r2SCAN+rVV10 run on TaBr4F (I4/m) finished: net moment = 0.00 μB/atom
r2SCAN run on LiCrTaO4 (Imma) finished: volume = 11.8 Å³/atom